Relaxed structures from a DFT study of these cases:
- Se on Si's site with added H near the interface of SiO2 on Si(001)
- Se on Si's site near the interface of SiO2 on Si(001)

They can include metastable forms and reference structures, such as a clean host or a free molecule. Learned potentials proposed many of the starting structures, and made any amorphous part.

A periodic cell (H6O86SeSi165), relaxed in r2SCAN:
258
Lattice="12.1738 0 0 0 12.1738 0 -0.3008 0.1299 29.8115" pbc="T T T"
O 5.955 6.091 0.089
Si 9.338 11.257 0.127
O 3.787 1.41 0.2
Si 2.444 8.964 0.396
Si 2.239 0.937 0.53
O 10.388 10.084 0.478
Si 4.47 5.568 0.625
Si 11.714 7.688 0.629
Si 7.091 10.584 0.624
Si 5.27 1.943 0.674
Si 11.883 3.927 0.716
Si 7.445 6.634 0.657
Si 9.537 3.294 0.884
O 9.87 0.3 1.038
Si 2.294 11 1.669
Si 3.495 7.354 1.812
Si 6.086 0.102 1.908
Si 1.089 2.454 1.933
Si 7.18 8.604 1.92
Si 10.885 9.439 1.925
Si 8.391 4.982 2.023
Si 12.079 5.88 1.979
Si 4.802 3.754 2.054
Si 9.638 1.413 2.219
Si 4.14 11.588 3.128
Si 5.297 8.031 3.226
Si 0.484 10.445 3.155
Si 2.891 3.169 3.295
Si 1.738 6.666 3.251
Si 9.009 9.114 3.326
Si 7.771 0.715 3.423
Si 11.556 1.815 3.444
Si 6.617 4.307 3.397
Si 10.22 5.58 3.378
Si 3.51 1.25 4.543
Si 1.09 8.577 4.532
Si 5.96 6.201 4.625
Si 4.71 9.831 4.606
Si 10.843 3.707 4.689
Si 2.333 4.942 4.71
Si 8.403 10.987 4.657
Si 12.089 12.14 4.714
Si 7.17 2.507 4.778
Si 9.617 7.367 4.755
Si 1.745 0.647 6.002
Si 5.29 1.868 6.004
Si 0.488 4.338 6.038
Si 4.167 5.56 6.023
Si 7.76 6.758 6.047
Si 11.486 8.006 6.011
Si 2.891 9.19 5.96
Si 6.542 10.402 5.987
Si 10.217 11.593 6.035
Si 9.026 3.101 6.071
Si 5.936 0.055 7.36
Si 9.622 1.261 7.396
Si 1.107 2.487 7.359
Si 4.735 3.711 7.366
Si 8.384 4.929 7.408
Si 12.057 6.167 7.38
Si 3.522 7.384 7.361
Si 7.139 8.589 7.373
Si 10.835 9.797 7.406
Si 2.321 11.008 7.363
Si 7.76 0.677 8.724
Si 11.454 1.893 8.731
Si 2.922 3.116 8.73
Si 10.226 5.554 8.738
Si 1.709 6.758 8.732
Si 8.968 9.186 8.719
Si 0.492 10.456 8.74
Si 4.126 11.62 8.739
Si 6.549 4.303 8.752
Si 5.335 7.97 8.755
Si 1.077 8.599 10.05
Si -0.103 0.111 10.125
Si 3.53 1.297 10.095
Si 7.164 2.492 10.116
Si 10.856 3.725 10.1
Si 2.321 4.93 10.104
Si 5.925 6.126 10.127
Si 9.545 7.353 10.08
Si 4.743 9.805 10.098
Si 8.373 11.022 10.066
Si 9.012 3.124 11.437
Si 11.383 8.019 11.352
Si 2.887 9.205 11.412
Si 10.197 11.657 11.408
Si 1.718 0.761 11.5
Si 5.333 1.894 11.49
Si 0.524 4.308 11.473
Si 4.11 5.503 11.525
Si 7.752 6.71 11.491
Si 6.563 10.43 11.453
Si 11.947 6.182 12.624
Si 10.775 9.815 12.728
Si 2.316 11.04 12.739
Si 5.973 0.075 12.84
Si 9.612 1.305 12.775
Si 3.557 7.426 12.773
Si 7.124 8.575 12.779
Si 4.704 3.673 12.921
Si 8.371 4.872 12.878
Si 1.157 2.563 12.974
Si 0.464 10.415 14.012
Si 10.287 5.532 14.107
Si 8.951 9.218 14.092
Si 4.125 11.56 14.132
Si 7.813 0.766 14.182
Si 11.409 1.876 14.17
Se 1.675 6.702 14.202
Si 5.328 7.997 14.203
Si 6.532 4.246 14.278
Si 2.996 3.083 14.474
Si 9.703 7.407 15.369
Si 1.086 8.69 15.447
Si 8.391 11.071 15.443
Si -0.136 12.163 15.446
Si 10.741 3.682 15.517
Si 6.015 6.198 15.49
Si 3.572 1.087 15.639
Si 4.779 9.817 15.573
Si 7.084 2.411 15.759
Si 2.758 4.793 16.089
O 11.983 3.831 16.571
Si 7.964 6.632 16.648
Si 11.328 8.358 16.735
Si 1.758 0.135 16.819
Si 2.847 9.383 16.831
Si 6.47 10.952 16.778
Si 10.308 11.313 16.77
Si 8.801 3.588 16.88
Si 5.521 1.032 17.001
O 8.284 5.119 17.186
Si 4.608 5.544 17.221
O 10.789 9.809 17.255
O 2.256 10.825 17.359
Si 0.968 4.513 17.504
O 7.816 7.673 17.894
H 5.395 4.548 18.015
H 10.07 12.132 17.986
O 11.675 7.538 18.083
O 3.077 8.383 18.123
O 1.253 0.92 18.151
O 6.955 10.224 18.181
O 9.259 3.101 18.377
O 1.307 3.502 18.744
Si 4.217 7.348 18.694
Si -0.189 6.101 18.76
Si 7.056 8.741 18.829
O 10.537 5.387 18.995
O 5.539 8.23 19.033
Si 1.69 2.028 19.242
Si 4.739 1.223 19.259
O 3.291 1.95 19.434
Si 9.773 4.086 19.574
O 4.574 11.877 19.857
O 5.755 2.073 20.191
O 0.558 6.385 20.157
O 3.777 6.766 20.171
O 7.885 8.825 20.208
O 10.831 3.25 20.435
O 8.52 4.62 20.433
H 2.262 11.03 20.511
O 0.857 1.743 20.601
O 6.146 5.724 20.757
Si 3.589 11.32 21.05
O 8.108 1.499 21.13
O 10.647 0.763 21.249
Si 11.589 2.087 21.24
H 2.479 8.004 21.209
O 8.703 11.14 21.158
Si 4.778 6.329 21.391
Si 6.645 2.035 21.539
Si 7.356 4.933 21.488
Si 8.14 9.682 21.555
Si 9.141 0.405 21.715
Si 0.591 6.95 21.661
O 4.205 9.973 21.698
O 1.77 8.036 21.858
O 11.358 7.656 22.024
O 6.789 3.543 22.103
O 3.483 0.282 22.2
O 4.068 5.183 22.277
O 5.149 7.626 22.271
O 6.738 9.791 22.338
O 9.221 9.016 22.529
O 0.774 5.661 22.627
Si 5.267 9.197 22.623
O 5.953 1.102 22.681
O 11.802 2.639 22.744
O 7.841 5.863 22.727
Si 4.413 1.116 23.217
O 3.925 2.651 23.159
O 9.992 4.554 23.201
Si 10.437 8.224 23.209
O 9.01 0.487 23.328
Si 3.907 4.204 23.555
Si 8.991 5.651 23.846
Si 11.022 3.501 23.864
O 9.803 7.021 24.1
O 2.481 4.491 24.244
Si 1.097 5.296 24.157
O 11.322 9.147 24.21
O 4.996 9.409 24.213
O 11.31 0.226 24.456
Si 9.863 0.926 24.618
O 4.288 0.45 24.697
O -0.066 4.319 24.742
O 5.061 4.496 24.663
O 10.111 2.515 24.76
O 1.724 11.993 24.949
O 1.176 6.658 25.009
O 4.799 7.037 25.15
O 8.39 5.125 25.245
Si 5.442 8.484 25.472
O 7.071 8.471 25.61
Si 0.244 12.147 25.591
Si 4.945 5.593 25.85
Si 11.199 9.371 25.819
Si 3.111 12.275 25.756
O 9.1 0.46 25.939
O 9.603 9.421 26.077
O -0.218 10.74 26.289
O 0.325 1.311 26.543
Si 1.134 7.369 26.456
O 2.273 8.519 26.492
O 11.877 8.122 26.616
Si 8.088 9.263 26.603
O 2.92 1.389 26.732
Si 7.754 5.069 26.724
O 6.277 5.721 26.746
O 3.329 11 26.722
O 3.675 5.21 26.752
O 7.467 10.75 26.79
O 4.828 8.961 26.898
O 7.476 3.541 27.16
Si 8.271 12.096 27.189
Si 3.33 9.476 27.252
Si 1.558 1.921 27.444
O 1.74 3.541 27.609
O 1.389 6.202 27.571
O 7.243 1.028 27.747
O 8.726 5.877 27.746
Si 2.472 4.995 27.797
O 8.181 8.484 28.015
Si 7.265 2.514 28.382
O 9.302 11.736 28.379
Si 8.73 7.155 28.778
O 3.005 9.392 28.839
O 1.251 1.207 28.87
H -0.19 4.306 29.121
O 5.865 2.626 29.211
H 6.018 10.501 29.182
O 8.531 2.787 29.345
O 3.149 5.158 29.262
O 10.257 7.422 29.317
O 0.648 8.471 29.807

A periodic cell (H6O86SeSi165), relaxed in r2SCAN:
258
Lattice="12.1738 0 0 0 12.1738 0 -0.3008 0.1299 29.8115" pbc="T T T"
O 0.962 8.329 0.003
O 5.963 6.077 0.098
Si 9.346 11.26 0.11
O 3.795 1.398 0.213
Si 2.457 8.956 0.405
Si 2.243 0.932 0.538
O 10.395 10.091 0.48
Si 4.476 5.558 0.639
Si 11.723 7.684 0.639
Si 7.099 10.574 0.625
Si 5.278 1.926 0.692
Si 11.889 3.917 0.731
Si 7.452 6.626 0.663
Si 9.541 3.289 0.892
O 9.864 0.309 1.02
Si 2.302 10.99 1.677
Si 3.503 7.342 1.827
Si 6.092 0.084 1.923
Si 7.188 8.594 1.929
Si 10.89 9.438 1.925
Si 1.091 2.441 1.95
Si 8.396 4.974 2.032
Si 12.082 5.872 1.992
Si 4.807 3.74 2.068
Si 9.637 1.402 2.223
Si 4.146 11.569 3.145
Si 5.308 8.014 3.242
Si 0.494 10.425 3.165
Si 2.897 3.149 3.313
Si 1.745 6.645 3.264
Si 9.02 9.095 3.335
Si 7.778 0.693 3.437
Si 6.625 4.294 3.409
Si 10.223 5.559 3.395
Si 11.553 1.795 3.457
Si 1.096 8.552 4.547
Si 3.517 1.23 4.564
Si 5.963 6.181 4.648
Si 4.713 9.808 4.623
Si 10.839 3.686 4.714
Si 2.336 4.92 4.73
Si 8.409 10.961 4.673
Si 12.098 12.119 4.723
Si 7.176 2.49 4.788
Si 9.619 7.343 4.772
Si 1.75 0.617 6.021
Si 5.303 1.849 6.021
Si 4.169 5.535 6.05
Si 11.492 7.973 6.028
Si 2.897 9.157 5.979
Si 6.547 10.373 6.005
Si 10.232 11.56 6.044
Si 9.018 3.077 6.102
Si 0.489 4.312 6.061
Si 7.762 6.738 6.073
Si 5.95 0.032 7.368
Si 9.639 1.224 7.407
Si 1.113 2.46 7.383
Si 4.737 3.683 7.396
Si 8.364 4.905 7.447
Si 12.067 6.139 7.41
Si 3.524 7.353 7.395
Si 7.125 8.559 7.408
Si 10.844 9.763 7.419
Si 2.321 10.971 7.379
Si 7.787 0.628 8.732
Si 8.966 9.17 8.73
Si 4.142 11.576 8.732
Si 11.465 1.855 8.757
Si 2.924 3.084 8.764
Si 6.523 4.287 8.814
Si 10.222 5.527 8.757
Si 1.709 6.747 8.778
Si 5.322 7.95 8.807
Si 0.498 10.389 8.762
Si -0.097 0.048 10.13
Si 3.53 1.232 10.09
Si 7.206 2.444 10.112
Si 10.859 3.695 10.12
Si 2.333 4.909 10.143
Si 9.511 7.33 10.081
Si 1.137 8.585 10.128
Si 4.678 9.781 10.13
Si 8.378 10.984 10.116
Si 5.871 6.104 10.224
Si 11.358 7.985 11.335
Si 5.396 1.746 11.43
Si 1.735 0.634 11.501
Si 9.031 3.089 11.473
Si 0.552 4.244 11.496
Si 7.747 6.657 11.525
Si 2.988 8.964 11.542
Si 6.541 10.336 11.456
Si 10.218 11.622 11.452
Si 4.083 5.38 11.662
Si 11.879 6.106 12.633
Si 2.309 10.882 12.725
Si 9.665 1.294 12.83
Si 7.034 8.477 12.814
Si 10.745 9.755 12.773
Si 5.976 12.15 12.836
Si 1.204 2.459 12.931
Si 4.833 3.484 12.86
Si 8.402 4.843 12.925
Se 1.37 7.488 13.635
Si 3.466 6.463 13.701
Si 7.81 0.726 14.15
Si 8.878 9.169 14.109
Si 0.411 10.451 14.079
Si 4.106 11.47 14.118
Si 11.482 1.937 14.221
Si 10.292 5.524 14.209
Si 3.111 2.879 14.332
Si 6.575 4.175 14.311
Si 5.28 7.848 14.314
Si 9.694 7.43 15.444
Si 8.341 11.048 15.421
Si 2.845 4.883 15.529
Si -0.151 12.217 15.475
Si 11.007 3.77 15.626
Si 6.074 6.094 15.612
Si 0.931 8.747 15.613
Si 4.753 9.746 15.586
Si 3.611 0.983 15.657
Si 7.2 2.361 15.768
Si 8.016 6.55 16.736
Si 10.214 11.453 16.748
Si 0.856 4.453 16.792
Si 2.83 9.321 16.846
Si 6.447 10.898 16.792
Si 1.763 12.242 16.84
Si 8.982 3.52 16.903
Si 11.17 8.495 16.929
Si 5.569 1.016 17.014
O 8.396 5.026 17.195
Si 4.471 5.444 17.169
O 10.647 9.978 17.335
O 2.221 10.749 17.375
O 0.56 5.866 17.556
H 9.919 0.173 17.899
O 1.223 3.402 18.009
H 4.983 4.288 17.962
O 7.888 7.569 18.004
O 3.06 8.325 18.135
O 1.296 0.794 18.221
O 6.947 10.13 18.169
O 9.32 3.05 18.441
O 11.338 7.823 18.403
Si 4.178 7.262 18.68
Si 11.81 6.337 18.801
Si 7.054 8.661 18.848
O 10.523 5.382 18.895
Si 1.644 2.171 18.978
O 5.541 8.104 18.962
Si 4.642 1.345 19.202
O 3.248 2.215 19.23
Si 9.724 4.155 19.572
O 4.34 12.021 19.798
O 5.664 2.123 20.192
O 0.482 6.34 20.157
O 3.747 6.745 20.182
O 8.445 4.737 20.345
O 7.831 8.825 20.25
O 0.802 2.138 20.365
O 10.729 3.458 20.588
H 2.155 11.026 20.627
O 6.11 5.752 20.787
O 8.053 1.454 21.041
O 10.662 0.892 21.115
H 2.457 7.965 21.124
O 8.801 11.14 21.135
Si 3.495 11.406 21.066
Si 11.58 2.242 21.178
Si 4.761 6.386 21.418
Si 6.617 2.034 21.495
Si 7.335 4.958 21.48
Si 9.181 0.451 21.63
Si 8.159 9.717 21.56
Si 0.578 6.948 21.651
O 4.248 10.116 21.689
O 1.74 8.062 21.759
O 11.348 7.639 22.041
O 6.825 3.534 22.063
O 3.409 0.381 22.207
O 5.14 7.732 22.216
O 4.07 5.269 22.351
O 6.764 9.885 22.354
O 9.218 9.016 22.537
O 5.928 1.106 22.645
O 0.83 5.678 22.622
Si 5.282 9.295 22.609
O 11.846 2.649 22.723
O 7.842 5.852 22.733
O 9.079 0.569 23.243
Si 4.399 1.159 23.215
O 3.958 2.707 23.172
O 10.002 4.552 23.209
Si 10.428 8.222 23.223
Si 3.927 4.249 23.598
Si 11.055 3.506 23.852
Si 8.992 5.64 23.855
O 9.792 7.018 24.11
Si 1.119 5.32 24.165
O 11.322 9.143 24.217
O 5.003 9.451 24.205
O 2.499 4.516 24.291
O 11.331 0.216 24.445
Si 9.891 0.934 24.584
O 4.289 0.471 24.686
O -0.045 4.337 24.729
O 5.087 4.52 24.701
O 10.165 2.515 24.763
O 1.174 6.686 25.008
O 1.738 11.992 24.952
O 4.813 7.063 25.13
O 8.389 5.114 25.251
Si 5.45 8.514 25.456
O 7.078 8.496 25.595
Si 0.257 12.149 25.591
Si 11.203 9.377 25.826
Si 3.123 12.283 25.757
O 9.09 0.442 25.876
Si 4.965 5.637 25.87
O 9.608 9.431 26.082
O -0.211 10.746 26.292
O 0.339 1.316 26.541
Si 1.14 7.383 26.465
O 2.279 8.534 26.496
O 11.881 8.133 26.628
Si 8.092 9.271 26.606
O 2.932 1.398 26.731
Si 7.76 5.087 26.735
O 3.345 11.012 26.726
O 3.697 5.259 26.774
O 6.301 5.781 26.756
O 7.472 10.758 26.794
O 4.836 8.973 26.889
O 7.447 3.569 27.179
Si 8.289 12.105 27.164
Si 3.34 9.486 27.258
Si 1.571 1.93 27.445
O 1.76 3.552 27.598
O 1.396 6.21 27.571
O 7.271 1.048 27.718
O 8.75 5.881 27.747
Si 2.484 5.008 27.804
O 8.182 8.48 28.011
Si 7.272 2.519 28.388
O 9.317 11.745 28.359
Si 8.739 7.157 28.783
O 3.017 9.39 28.844
O 1.263 1.221 28.872
H -0.179 4.289 29.135
O 5.877 2.599 29.226
H 6.015 10.487 29.191
O 8.543 2.795 29.342
O 3.15 5.156 29.275
O 10.264 7.427 29.323

A periodic cell (H6O86SeSi165, charge +2), relaxed in HSE06:
258
Lattice="12.1738 0 0 0 12.1738 0 -0.3008 0.1299 29.8115" pbc="T T T"
O 0.978 8.321 0.034
O 5.989 6.074 0.132
Si 9.381 11.253 0.128
O 3.829 1.369 0.255
Si 2.473 8.945 0.41
O 10.437 10.097 0.506
Si 2.277 0.916 0.559
Si 4.5 5.551 0.642
Si 11.738 7.674 0.647
Si 7.139 10.564 0.647
Si 5.309 1.909 0.712
Si 7.477 6.617 0.686
Si 11.918 3.904 0.756
Si 9.573 3.284 0.915
O 9.886 0.305 1.037
Si 2.338 10.975 1.694
Si 3.532 7.337 1.83
Si 6.131 0.071 1.941
Si 7.219 8.588 1.947
Si 10.922 9.429 1.938
Si 1.128 2.429 1.965
Si 12.114 5.866 2
Si 4.836 3.733 2.072
Si 8.428 4.967 2.053
Si 9.672 1.394 2.235
Si 5.337 8.008 3.244
Si 0.532 10.413 3.173
Si 4.189 11.554 3.152
Si 2.934 3.14 3.318
Si 1.781 6.638 3.264
Si 9.052 9.091 3.342
Si 7.816 0.686 3.448
Si 6.654 4.281 3.417
Si 10.261 5.555 3.397
Si 11.595 1.779 3.459
Si 1.14 8.546 4.543
Si 3.558 1.218 4.558
Si 6.004 6.179 4.64
Si 4.766 9.801 4.632
Si 10.887 3.677 4.694
Si 2.378 4.916 4.723
Si 8.454 10.959 4.677
Si -0.036 12.104 4.727
Si 7.214 2.48 4.795
Si 9.664 7.342 4.767
Si 1.793 0.609 6.011
Si 5.339 1.829 6.019
Si 0.532 4.304 6.04
Si 4.215 5.527 6.034
Si 11.536 7.973 6.016
Si 2.942 9.156 5.968
Si 6.606 10.367 6.013
Si 10.272 11.558 6.049
Si 9.075 3.073 6.077
Si 7.81 6.735 6.057
Si 9.678 1.232 7.395
Si 1.153 2.454 7.357
Si 4.788 3.676 7.372
Si 8.436 4.904 7.407
Si -0.065 6.134 7.378
Si 3.581 7.354 7.366
Si 7.217 8.557 7.406
Si 10.887 9.754 7.412
Si 2.369 10.966 7.371
Si 5.995 12.192 7.376
Si 7.83 0.639 8.723
Si 11.508 1.859 8.733
Si 2.969 3.07 8.721
Si 6.608 4.267 8.749
Si 10.281 5.522 8.733
Si 1.763 6.726 8.725
Si 0.536 10.405 8.74
Si 4.176 11.572 8.74
Si 5.396 7.938 8.757
Si 9.052 9.149 8.767
Si -0.072 0.056 10.106
Si 3.573 1.247 10.08
Si 7.244 2.458 10.102
Si 10.896 3.697 10.092
Si 2.383 4.899 10.078
Si 6.005 6.099 10.116
Si 9.634 7.295 10.119
Si 1.129 8.55 10.056
Si 4.804 9.764 10.105
Si 8.439 11.001 10.089
Si 5.405 1.838 11.43
Si 0.601 4.247 11.444
Si 11.479 7.973 11.423
Si 2.929 9.172 11.412
Si 10.258 11.641 11.44
Si 1.752 0.666 11.457
Si 9.072 3.098 11.454
Si 4.184 5.449 11.489
Si 7.822 6.676 11.504
Si 6.616 10.407 11.454
Si 12.02 6.067 12.699
Si 3.663 7.382 12.741
Si 6.011 0.057 12.825
Si 9.681 1.3 12.817
Si 4.839 3.624 12.843
Si 7.191 8.554 12.763
Si 10.808 9.781 12.754
Si 2.346 10.984 12.76
Si 1.183 2.468 12.886
Si 8.452 4.856 12.899
Si 0.491 10.35 14.04
Si 8.978 9.209 14.115
Si 4.151 11.573 14.12
Si 7.836 0.756 14.165
Si 11.496 1.898 14.206
Si 3.066 2.984 14.246
Si 10.346 5.499 14.209
Se 1.739 6.69 14.236
Si 5.4 7.991 14.188
Si 6.602 4.209 14.28
Si 9.702 7.406 15.414
Si 8.376 11.075 15.439
Si -0.099 12.153 15.422
Si 5.994 6.15 15.469
Si 4.799 9.815 15.54
Si 3.602 1.097 15.645
Si 10.919 3.698 15.646
Si 1.035 8.644 15.585
Si 2.544 4.791 15.671
Si 7.156 2.386 15.764
Si 7.942 6.598 16.655
Si 10.286 11.431 16.725
Si 1.777 0.094 16.805
Si 2.894 9.342 16.819
Si 6.458 10.945 16.788
Si 8.884 3.561 16.911
Si 11.207 8.429 16.891
Si 5.543 1.05 17.022
Si 0.645 4.317 16.961
Si 4.34 5.601 17.01
O 8.297 5.075 17.12
O 10.763 9.945 17.221
O 2.28 10.779 17.272
H 4.751 4.307 17.633
O 0.432 5.779 17.627
H 10.058 0.126 17.907
O 7.85 7.653 17.882
O 3.083 8.395 18.136
O 1.282 0.739 18.207
O 1.066 3.312 18.159
O 6.886 10.166 18.17
O 9.24 3.12 18.436
O 11.343 7.827 18.385
Si 4.157 7.29 18.68
Si 7.035 8.685 18.819
Si 11.739 6.348 18.882
O 5.544 8.079 18.933
O 10.419 5.449 19.008
Si 1.594 2.07 19.058
Si 4.606 1.324 19.236
O 3.204 2.18 19.228
Si 9.685 4.147 19.627
O 4.294 11.997 19.801
O 3.752 6.629 20.093
O 5.637 2.092 20.205
O 0.462 6.402 20.193
O 7.849 8.815 20.192
O 0.788 1.965 20.445
O 8.417 4.655 20.445
O 10.774 3.388 20.497
H 2.128 10.994 20.645
O 6.08 5.708 20.82
O 10.6 0.85 21.135
O 8.008 1.432 21.084
O 8.741 11.12 21.132
Si 3.471 11.388 21.089
Si 11.541 2.173 21.201
Si 4.697 6.335 21.395
Si 6.569 2.003 21.532
Si 7.28 4.916 21.546
Si 8.126 9.683 21.537
H 1.801 8.82 21.64
Si 9.124 0.414 21.664
Si 0.561 6.943 21.717
O 4.191 10.09 21.714
O 1.826 7.915 21.947
O 11.34 7.684 22.035
O 6.753 3.495 22.111
O 3.364 0.364 22.212
O 5.06 7.691 22.174
O 4 5.223 22.323
O 6.711 9.811 22.286
O 9.184 8.996 22.516
O 0.768 5.649 22.647
Si 5.238 9.235 22.597
O 5.871 1.062 22.654
O 11.781 2.626 22.726
O 7.789 5.812 22.789
Si 4.349 1.136 23.235
O 3.915 2.679 23.178
O 9.976 4.542 23.207
Si 10.397 8.225 23.223
O 9.047 0.509 23.273
Si 3.881 4.225 23.591
Si 11.005 3.485 23.863
Si 8.974 5.624 23.874
O 9.772 7.006 24.085
Si 1.078 5.283 24.187
O 11.28 9.143 24.224
O 5.005 9.399 24.192
O 2.458 4.484 24.288
O 11.307 0.225 24.482
Si 9.855 0.912 24.607
O 4.246 0.443 24.695
O -0.084 4.296 24.739
O 5.05 4.509 24.675
O 10.1 2.499 24.755
O 1.144 6.645 25.03
O 1.703 11.986 24.975
O 4.819 7.039 25.155
O 8.423 5.101 25.287
Si 5.445 8.492 25.468
O 7.068 8.49 25.626
Si 0.229 12.142 25.627
Si 11.185 9.361 25.839
Si 3.089 12.267 25.776
O 9.063 0.426 25.901
Si 4.959 5.601 25.867
O 9.595 9.404 26.107
O -0.237 10.73 26.304
Si 1.129 7.357 26.476
O 2.267 8.505 26.508
O 0.326 1.294 26.593
O 11.876 8.117 26.628
Si 8.084 9.254 26.637
O 2.917 1.381 26.748
O 6.298 5.716 26.748
O 3.307 10.993 26.736
Si 7.768 5.057 26.756
O 3.695 5.218 26.775
O 7.474 10.739 26.845
O 4.818 8.972 26.883
O 7.479 3.538 27.202
Si 8.291 12.085 27.2
Si 3.323 9.468 27.258
Si 1.568 1.916 27.474
O 1.761 3.535 27.636
O 1.402 6.19 27.585
O 7.29 1.026 27.778
Si 2.493 4.991 27.815
O 8.738 5.861 27.78
O 8.183 8.458 28.038
Si 7.299 2.506 28.419
O 9.339 11.729 28.379
Si 8.751 7.141 28.8
O 3.018 9.376 28.85
O 1.289 1.209 28.907
H -0.155 4.271 29.161
H 6.041 10.476 29.225
O 5.907 2.591 29.261
O 3.175 5.16 29.28
O 10.273 7.411 29.349
O 8.563 2.801 29.377
